Simulation summary

ordered In$_{0.5}$Al$_{0.5}$F$_3$ (111) in Fm$\bar{3}$m was studied in r2SCAN, where its surface formation energy equals 0.99 J m⁻². Within r2SCAN, MoNbAs$_2$S$_4$ (001) in P2$_1$/c is found to have a surface formation energy of 0.05 J m⁻². Within r²SCAN+rVV10, Bi$_3$OTe$_3$ (11$\bar{2}$1) in P6$_3$/m (remark: perhaps lowered by a distortion) is found to have a surface formation energy of 0.35 J m⁻². NiMgGe$_2$O$_6$ (010) in C2/c was studied in r2SCAN, where its surface formation energy equals 1.04 J m⁻². Hf$_2$Al$_2$O$_7$ (110) in Fd$\bar{3}$m was studied in PBEsol (remark: perhaps lowered by a distortion), where its surface formation energy equals 1.17 J m⁻². Within r²SCAN+rVV10, HgBaTe$_2$ (100) in Pca2$_1$ (remark: perhaps lowered by a distortion) is found to have a surface formation energy of 0.39 J m⁻². Within r²SCAN+rVV10, PdS$_2$ (11$\bar{2}$) in C2/c is found to have a surface formation energy of 1.03 J m⁻². Within r2SCAN, KSi$_3$As$_3$ (010) in Pbam is found to have a surface formation energy of 0.31 J m⁻². Cd$_2$Mg$_2$OF$_6$ (110) in Fd$\bar{3}$m was studied in r²SCAN+rVV10, where its surface formation energy equals 1.10 J m⁻². Within r2SCAN, AlCu$_2$Er$_6$ (031) in Immm is found to have a surface formation energy of 1.32 J m⁻². The (001) surface of Na2Sr4(O2)5 in C2/m was studied in r2SCAN, where its surface formation energy equals 0.25 J m⁻². Within r2SCAN, the (11-23) surface of BaInGe4N7 in P63mc (remark: may be polar) is found to have a surface formation energy of 1.73 J m⁻². The (0001) surface of Y2C electride in R-3m was studied in r²SCAN+rVV10, where its surface formation energy equals 0.97 J m⁻². PtRbCs (10$\bar{1}$2) in P6$_3$/mmc was studied in r²SCAN+rVV10 (remark: perhaps lowered by a distortion), where its surface formation energy equals 0.37 J m⁻². The (010) surface of Al15Sn8SbO32 in P1 was studied in r2SCAN, where its surface formation energy equals 0.67 J m⁻². Within r2SCAN, SnMgRb$_2$O$_4$ (101) in I$\bar{4}$ (remark: may be polar) is found to have a surface formation energy of 0.79 J m⁻².